First-principles data

| Formula | Space group | Method | Result |
|---|---|---|---|
| Y$_{2}$Ni$_{2}$In | #65 | r²SCAN | bare intraband plasma frequency ħω_p 4.37 eV; smallest principal value of unscreened ħω_p 2.66 eV; lowest plasmon energy 13.36 eV; localised surface plasmon Q factor (−ε$_{1}$/ε$_{2}$) for 633 nm light 0.30; fraction of incident sunlight absorbed by an opaque specimen 41 %; luminous transmittance of a 10 nm thick film 30 % |
| MgTa$_{4}$Se$_{8}$ | #194 | r²SCAN | bare intraband plasma frequency ħω_p 1.24 eV; lowest plasmon energy 0.56 eV; width of the transparent region above the plasmon frequency 0.59 eV; fraction of incident sunlight absorbed by an opaque specimen 70 %; luminous transmittance of a 10 nm thick film 56 %; hyperbolic spectral bandwidth Δ(ħω) 0.00 eV |
| Hf$_{2}$TiAuN | #123 | r²SCAN | bare intraband plasma frequency ħω_p 3.04 eV; lowest plasmon energy 13.88 eV; fraction of incident sunlight absorbed by an opaque specimen 48 %; luminous transmittance of a 10 nm thick film 23 %; mean imaginary part of the interband dielectric function from 800 to 2500 nm 22 |
| ZrTa$_{4}$Nb | #164 | r²SCAN | bare intraband plasma frequency ħω_p 6.63 eV; smallest principal value of unscreened ħω_p 6.43 eV; lowest plasmon energy 20.00 eV; localised surface plasmon Q factor (−ε$_{1}$/ε$_{2}$) for 633 nm light 1.0; fraction of incident sunlight absorbed by an opaque specimen 30 %; luminous transmittance of a 10 nm thick film 47 % |